DFT results

formula	space group	theory	mean distance from the Cl site to its first shell of neighbours [Å]
C5Cl8F4N2O	C2/c	r²SCAN+rVV10	1.771
BaTeCl6	C2	PBEsol	2.550
Cs2TiF2Cl4	C2/m	r2SCAN	2.374
BaAgCl6	C2/m	PBEsol	2.445
PtTaCl6	C2/m	r²SCAN+rVV10	2.363